Simulation summary

monoclinic zirconia [P2_1/c, no. 14], Mo atom occupying a Zr lattice site, charge 0, spin 1, about C1 symmetry, nucleus: Mo with 7 O at 2.02 to 2.21 Å, part of the defect and with the most spin / PBEsol on HSE06 geometries (remark: not checked against measurements) / eQV_zz/h for ⁹⁵Mo -3.87 MHz
palladium silicide (Pd2Si) [P-62m, no. 189], La atom occupying a Pd lattice site, the lowest of the inequivalent sites, rich limits set by the pure elements or spontaneous vacancies, ignoring other compounds / optB86b-vdW on r²SCAN geometries (remark: not checked against measurements) / heat of solution of bulk lanthanum at the Pd-rich limit 0.30 eV / heat of solution of bulk lanthanum at the Si-rich limit -0.71 eV
V_O near the HfSiO4/Si(001) interface, 0.9 Å into the amorphous HfSiO4 from interface 1, the upper (001) face of Si against HfSiO4, total charge 0, reaction: Si-Si + H2 → Si-H + H-Si / RPBE (remark: one path at one site in one model; not checked against measurements) / energy of the initial state with respect to the neutral site plus free H2 0.52 eV / ΔETS vs. neutral site + H2(g) 1.93 eV / energy change from the isolated neutral site and gaseous H2 to the final state 0.21 eV
titanium (Ti) [P6_3/mmc, no. 194], free-standing 0.23 nm thick (0001) film, 1 atomic layer, 300 K, current along [11-20] / PBEsol on rescaled r²SCAN geometries (remark: not checked against measurements) / ballistic conductance per unit width at E − EF = -0.2 eV 5.35 G₀/nm / ballistic conductance per unit width at E − EF = -0.1 eV 5.50 G₀/nm / ballistic conductance per unit width at E − EF = +0.1 eV 6.32 G₀/nm / ballistic conductance per unit width at E − EF = +0.2 eV 6.87 G₀/nm
Cl/Rh(100) with 13.9 Cl atoms nm⁻² adsorbed on the originally clean surface, reaction Cl(g) → Cl(surface), 1.15 nm² cell / r²SCAN+rVV10 (remark: this method missed its lab check; a rebuilt layer, which a real surface needn't reach; its electronic state is in doubt; r2SCAN+rVV10's magnetism here may be an artefact) / cumulative average reaction energy up to this coverage, starting from zero -2.99 eV
zircon (ZrSiO4), Y atom occupying a Zr lattice site paired with an Y atom occupying a Zr lattice site, in its lowest form at each charge / hybrid DFT (HSE06) (remark: the supercell may bias an open shell's anisotropy; not checked against measurements) / hydrostatic strain-induced shift in formation energy for charge state q = -1 at ΔV/V = -1.5%, with EF at the valence band maximum 372 meV / hydrostatic strain-induced shift in formation energy for charge state q = -1 at ΔV/V = +1.5%, with EF at the valence band maximum -369 meV / E_form(ε_biax = -2%) − E_form(ε_biax = 0), (001) plane, q = -1, EF = EV 665 meV / E_form(ε_biax = +2%) − E_form(ε_biax = 0), (001) plane, q = -1, EF = EV -619 meV / strain-induced shift in formation energy for the lowest-energy defect orientation, uniaxial stress along [100], -1% strain, q = -1, EF = E_VBM 142 meV / strain-induced shift in formation energy for the lowest-energy defect orientation, uniaxial stress along [100], +1% strain, q = -1, EF = E_VBM -172 meV
baddeleyite-type hafnium oxide, S atom occupying an O lattice site paired with a F interstitial, charge 0, spin 1/2, on the O site with 3 Hf at a mean 2.08 Å, about C1 symmetry, nucleus: S with 3 O at 2.24 to 2.53 Å, 4 Hf at 2.45 to 2.64 Å and 1 F at 2.54 Å, part of the defect and with the most spin / DD-PBE0 on HSE06 geometries (remark: this charge is never the stable one) / ³³S nuclear quadrupole coupling constant -29.6 MHz / net spin within the atom's Voronoi cell 0.515 electrons
AlSb (F-43m) with Te on 3.12% of the Sb sites (5.4×10²⁰ cm⁻³), periodic array of neutral dopants, at the undoped r2SCAN+rVV10 lattice, no spin-orbit coupling / LAK on r²SCAN geometries (remark: not checked against measurements) / Fermi level relative to the conduction band minimum in the rigid-band model of the undoped host with the same number of electrons 0.173 eV / rigid-band density of states at the Fermi level of the undoped host at the same electron concentration 4.9e+21 per eV per cm³
anatase TiO2 [I41/amd], vacancy of Ti, net spin 0 μB at charge -2 and 1 μB at charge -3, in a metastable form at charge -2 / DFT (r2SCAN) (remark: one charge is never the lowest (negative U); one vibration describes it poorly; from an extrapolated curve; such values missed their lab check) / electron–phonon coupling strength (Huang–Rhys factor) in charge state -2, from the geometry of charge state -3 17 / electron–phonon coupling strength (Huang–Rhys factor) in charge state -3, from the geometry of charge state -2 100
isolated Nb adatom on Pd(111) / DFT-PBEsol / adatom–Pd bond length (shortest) at the most stable site 2.30 Å / perpendicular height over the clean surface's highest atom, in the most favorable site 1.52 Å / net atomic charge from Bader analysis at the most stable site 1.16 e / magnitude of the adatom's Hirshfeld magnetic moment (spin only) at the lowest-energy site 0.00 Bohr magnetons / hcp versus fcc hollow energy difference, hcp minus fcc -0.057 eV
first intermediate in the aqueous cleavage of the Si-Ge bond of Si(OH)2F-GeH3 (a cluster model of SiGe) by F⁻, 3 further explicit waters, etchant at 1 mol/L, associative path; at this point: adduct / B3LYP-D4/C-PCM / length of the Si–Ge bond to the leaving group 2.397 Å
gaseous HfF(NH3), name: amminefluorohafnium / binary-encounter-Bethe (BEB) theory on Hartree-Fock orbitals with an ωB97M-V threshold (remark: not checked against measurements; its ionization threshold is unsure) / Maxwellian EII rate coefficient at kT_e = 2 eV 3.7e-15 m³/s
B-doped silica glass with B/Si = 4/15 (simulated as Si30B8O72), one HF molecule / transition-state theory on r²SCAN on r²SCAN+rVV10 geometries (remark: not checked against measurements; the glass is a bond-switching model; uncertain by an order of magnitude or more; a real film may be far more permeable; in some cells one of the path's saddles is unconfirmed, so the barrier may be too low) / dilute-gas permeability at 200 °C (log10 of the value in mol/(m s Pa), median of 5 cells) -17.0 / dilute-gas permeability at 400 °C (log10 of the value in mol/(m s Pa), median of 5 cells) -16.4 / dilute-gas permeability at 900 °C (log10 of the value in mol/(m s Pa), median of 5 cells) -15.7
NH2 adsorbed on a bare TiC(100) slab, coverage 0.82 per nm², intact / r²SCAN+rVV10 / net charge of the adsorbed species by Bader partitioning -0.39 e / adsorption-induced work function change -0.50 eV / unsigned net spin moment of the adsorbate by Hirshfeld population analysis 0.00 Bohr magnetons
OH-terminated α-cristobalite SiO2(101) bearing 4.9 single Si–OH groups per square nanometer, N atom (in C4H13N2OV; bonded to 2 C and V; one of 2 alike) of the adsorbed product of the step O-V(NMe2)3* + H2O → O-V(NMe2)2(OH)* + HNMe2 (earlier: V(NMe2)4 binds at O-H and loses NMe2 as HNMe2), coverage 0.61 per nm² / r²SCAN on r²SCAN+rVV10 geometries (remark: the product may have lower forms) / Bader charge on N in the ground state -1.19 e / atoms-in-molecules (AIM) charge on N with the core vacancy present and its charge counted -1.15 e / Bader electrons gained by the adsorbate upon core-hole creation (overestimates the charge transfer) 0.16
gas-phase DEA of SiCl3(hmds) with loss of a neutral bis(trimethylsilyl)aminyl radical to give SiCl3⁻, hmds: bis(trimethylsilyl)amido / PBE0-D3(BJ)//ωB97X-D3(BJ) (remark: not checked against measurements) / 0 K thermochemical limit for the reaction 1.85 eV